| compound | symmetry | system | method | remark | result |
|---|---|---|---|---|---|
| AgAuGa2Se4 | I-4 | under uniaxial strain of +2.25% in the [100] direction, other dimensions fixed | r²SCAN | - | strain energy Es 2.975 meV/atom; longitudinal stress in uniaxial tension (+) or compression (−) 1.775 GPa |
| Fe7Al | I4/mmm | +3.6% (001) biaxial strain | GGA-PBEsol | - | strain energy Es 14.12 meV/atom; mean biaxial stress (tension positive) 5.577 GPa |
| In8As7Sb | R3 | under uniaxial strain of +1.5% in the [11-20] direction | SevenNet-0 (machine-learned potential) | - | strain energy Es 0.721 meV/atom; longitudinal stress in uniaxial tension (+) or compression (−) 0.552 GPa |
| rhombohedral BaBiO3 | R-3 | -3% uniaxial strain along [0001], other dimensions held | SCAN+rVV10 | - | strain energy Es 9.020 meV/atom; longitudinal stress in uniaxial tension (+) or compression (−) -5.667 GPa |
| Pd5Ni4 | Immm | +1% uniaxial strain along [100] | SevenNet-0 (machine-learned potential) | - | strain energy Es 0.291 meV/atom; longitudinal stress in uniaxial tension (+) or compression (−) 0.650 GPa |
| zincblende MgSe | - | +3% equibiaxial strain in (001), other strain components zero | LDA | - | strain energy Es 14.42 meV/atom; mean biaxial stress (tension positive) 2.866 GPa |
| Ca2GeS4 | P21/m | under uniaxial strain of +1.2% in the [001] direction | r²SCAN | - | strain energy Es 0.625 meV/atom; longitudinal stress in uniaxial tension (+) or compression (−) 0.829 GPa |
| chalcopyrite CdSnP2 | I-42d | +1.8% shear strain between [110] and [001] | PET-OMat-S (machine-learned potential) | - | strain energy Es 1.102 meV/atom; shear stress τ 0.743 GPa |
| inverse perovskite Ti3InN | - | +2.4% (111) biaxial strain | GGA-PBEsol | - | strain energy Es 10.37 meV/atom; mean biaxial stress (tension positive) 5.034 GPa |
| D022 NbPd3 | I4/mmm | +2.4% equibiaxial strain in (001), other strain components zero | PET-MAD-S 1.6 (machine-learned potential) | - | strain energy Es 20.99 meV/atom; mean biaxial stress (tension positive) 8.627 GPa |
| pyrite-type ZnO2 | - | under uniaxial strain of +1.5% in the [111] direction | r²SCAN | - | strain energy Es 1.245 meV/atom; longitudinal stress in uniaxial tension (+) or compression (−) 2.837 GPa |
| MgTi2O4 | Cmcm | -3% biaxial strain in the (001) plane | PET-OMAD-S (machine-learned potential) | - | strain energy Es 21.47 meV/atom; mean biaxial stress (tension positive) -12.41 GPa |
| K2CuAuCl6 | I4/mmm | +1.5% (001) biaxial strain | GGA-PBEsol | - | strain energy Es 1.430 meV/atom; mean biaxial stress (tension positive) 0.828 GPa |
| SrMgAg2In2 | P-3m1 | -0.5% (0001) biaxial strain | r²SCAN | doubtful | strain energy Es 0.630 meV/atom |
| Li2AgAsSeS3 | Cm | +1.2% biaxial strain in the (100) plane | MACE-MPA-0 (machine-learned potential) | - | strain energy Es 1.083 meV/atom; mean biaxial stress (tension positive) 0.635 GPa |
| Co8Pt | I4/mmm | under uniaxial strain of -0.5% in the [110] direction | MEAM (force field) | - | strain energy Es 0.154 meV/atom; longitudinal stress in uniaxial tension (+) or compression (−) -0.840 GPa |
| NbIr | P4/mmm | +2% uniaxial strain along [001], other dimensions held | r²SCAN | doubtful | strain energy Es 8.733 meV/atom |
| Mg2Sc2Ti | I4/mmm | [001]–[110] shear strain: +0.75% | PET-OMAD-S (machine-learned potential) | doubtful: it relaxed to a cell whose proportions differ from the given one's by over 8% | strain energy Es 0.163 meV/atom; shear stress τ 0.326 GPa |
| ZrS3 | P21/m | under uniaxial strain of -2.25% in the [001] direction, other dimensions fixed | r2SCAN+D3(BJ) | - | strain energy Es 2.104 meV/atom; longitudinal stress in uniaxial tension (+) or compression (−) -1.416 GPa |
| Ca2Ni6Cu3Ag | Imm2 | under uniaxial strain of -1.5% in the [001] direction | MACE-MPA-0 (machine-learned potential) | - | strain energy Es 1.369 meV/atom; longitudinal stress in uniaxial tension (+) or compression (−) -1.994 GPa |
| pyrite-type PbO2 | - | under uniaxial strain of +2% in the [111] direction | GAM | - | strain energy Es 2.405 meV/atom; longitudinal stress in uniaxial tension (+) or compression (−) 3.017 GPa |
| zinc-blende SiGe | F-43m | under uniaxial strain of -1.2% in the [001] direction | Tersoff (force field) | - | strain energy Es 1.040 meV/atom; longitudinal stress in uniaxial tension (+) or compression (−) -1.295 GPa |
| Fe2CoGe | F-43m | under uniaxial strain of +2% in the [001] direction | r²SCAN | doubtful: the reference from which the result counts may be unsound | strain energy Es 0.350 meV/atom |
| MnCo4In3 | R-3m | +1.5% equibiaxial strain in (0001), other strain components zero | r²SCAN | doubtful | strain energy Es 6.332 meV/atom; mean biaxial stress (tension positive) 4.152 GPa |